Calculated properties

cubic silicon carbide (SiC) (F-43m, cubic), As_Si at the Si core of the Lomer edge dislocation, Burgers vector 1/2⟨110⟩, line along ⟨110⟩, glide plane (001), core structure: 5/7 ring, one defect per 12.3 Å of line / dielectric-dependent r2SCAN hybrid on r2SCAN geometries (remark: the same calculation in r2SCAN missed its lab check in Si; the crystal between the cell's cores is strongly sheared) / defect–dislocation interaction energy at defect charge q = +1, with attraction counted as positive 0.79 eV